V2K4O5S2 (space group C2/m) / r2SCAN / calculated E_g (direct): 2.13 eV
YSe (yttrium monoselenide) (space group P63/mmc) / r2SCAN / L*: 82 / colour parameter a*: -2 / b* value: 21 / chroma in the CIE L*a*b* colour space: 21
SnSr2Sb2 (space group P4/mbm) / HSE06 / calculated E_gap: 0.0 eV
ZrSc2MnS6 (space group R3) / r2SCAN shifted to the HSE06 gap / n_o(589 nm): 3.14 / refractive index n_c at 589 nm: 3.23
CuLaF5 (space group C2/c) / r2SCAN shifted to the HSE06 gap / long-wavelength index of refraction: 1.47 / high-frequency dielectric constant: 2.16 / RI at 589 nm: 1.48 / long-wavelength birefringence: 0.044 / optical birefringence at 589 nm: 0.049 / Abbe number: 70
Al2GaMgBa (space group Imm2) / r2SCAN / unscreened plasma frequency: 3.92 eV / r.m.s. Fermi speed: 6.21 ×10⁵ m/s / bulk resistivity × electron mean free path: 21.7 ×10⁻¹⁶ Ω m² / minimum plasma frequency: 2.88 eV / Drude plasma energy (maximum over directions): 4.50 eV / ρλ along the most favorable axis: 17.4 ×10⁻¹⁶ Ω m²
K3Br2Cl (space group P-3m1) / r2SCAN+rVV10 / energy above the convex hull: 2 meV atom⁻¹ / cohesive energy: 3.25 eV atom⁻¹ / ρ_calc: 2.59 g/cm^3
weberite CrNiNa2F7 / r2SCAN+U / Ni-site V_zz: -2.70 ×10²¹ V/m² / EFG asymmetry parameter η at the Ni site: 0.03 / Ni quadrupolar coupling constant C_Q (absolute value): 10.6 MHz / position of the highest-frequency peak in the nickel NQR spectrum: 5.29 MHz / Cr-site V_zz: 1.55 ×10²¹ V/m² / EFG asymmetry parameter η at the Cr site: 0.33
RuMnCr2 (space group P4mm) / r2SCAN / μ_0M_s: 0.67 T / electron spin polarisation at ε_F: 70 %
Sn2Sc2Sr2O (space group I4/mmm) / r2SCAN / shear modulus G: 40.0 GPa / Young's modulus of elasticity: 96.9 GPa / Poisson's coefficient ν: 0.21 / ρ_calc: 4.87 g/cm^3 / bulk modulus (K): 54.5 GPa / A_U: 0.69
TaTe3 (space group P21/m) / r2SCAN+rVV10 / unscreened free-carrier plasma energy ħω_p: 3.38 eV / minimum unscreened plasma energy over polarizations: 0.70 eV / energy of the lowest-lying plasmon: 18.17 eV / solar absorptance of an opaque sample: 53 % / visible light transmission (VLT) through a 10 nm film: 35 % / hyperbolic bandwidth: 0.43 eV
ordered PdGe0.5Si0.5 (space group P21/m) / r2SCAN / mean net atomic charge of Pd from Bader analysis: -0.50 e / mean net atomic charge of Ge from Bader analysis: 0.32 e / mean net atomic charge of Si from Bader analysis: 0.69 e
Cs2Sb2O5 (space group P1) / r2SCAN / nearest-neighbour Sb–O distance: 1.85 Å / nearest-neighbour Cs–O distance: 2.97 Å
Sn4Bi2Sb (space group R-3m) / r2SCAN+rVV10 / nearest-neighbour Sn–Bi distance: 3.05 Å / nearest-neighbour Sn–Sb distance: 3.05 Å
C12H9O3PSe (space group R3c) / r2SCAN + spin-orbit coupling / magnitude of the valence-band spin splitting: 0.00 meV / CB spin splitting: 4 meV
AuTi2HfN (space group P4/mmm) / r2SCAN / product of resistivity and electron mean free path along the least favourable axis: 36.4 ×10⁻¹⁶ Ω m²
CuF3 (copper(III) fluoride) (space group C2/m) / r2SCAN+rVV10 / in-plane electron effective mass: 6.3 mₑ / electron effective mass m_n* (density of states): 13 mₑ / 300 K effective density of conduction-band states N_C: 1.2e+21 per cm³ / splitting between the lowest CB and the next like-spin CB: 0.03 eV / hole effective mass: 12 mₑ / in-plane effective mass of holes: 8.2 mₑ
PmPr2Cs3Se6 (space group C2/m) / r2SCAN+rVV10 / enthalpy of formation: -2.0 eV atom⁻¹
Rb2BrF (space group P4/nmm) / r2SCAN+rVV10 / mean net atomic charge of Rb from Bader analysis: 0.86 e / mean net atomic charge of Br from Bader analysis: -0.84 e / mean net atomic charge of F from Bader analysis: -0.88 e
Au(O2)F4 (space group P-1) / r2SCAN+rVV10 / calculated E_g (direct): 0.37 eV / calculated band gap including spin-orbit coupling: 0.15 eV
Ra2YUO6 (space group I4/m) / r2SCAN+U / abs(m_spin) on U (SOC): 0.84 Bohr magnetons
V2AgNaO4F4 (space group P2/c) / r2SCAN shifted to the HSE06 gap / photon energy at which the direct absorption coefficient reaches 1 μm⁻¹: 3.15 eV / calculated E_onset − E_g: 0.04 eV / photon energy at which the direct absorption coefficient reaches 10 μm⁻¹: 3.17 eV / coefficient of direct absorption for 589 nm light: 0.00 per μm / theoretical maximum power conversion efficiency of a 0.5 μm thick solar cell from direct absorption: 3.1 %
La4Pd2N (space group C2/m) / r2SCAN / electronic DOS at the Fermi energy: 0.68 per eV per atom
BaSiO3 (barium metasilicate) (space group P-1) / r2SCAN / energy above the convex hull: 28 meV atom⁻¹ / cohesive energy: 6.26 eV atom⁻¹ / ρ_calc: 4.37 g/cm^3 [expt.: BaSiO3 (orthorhombic, P212121): density = 4.399 g/cm³ (298 K)]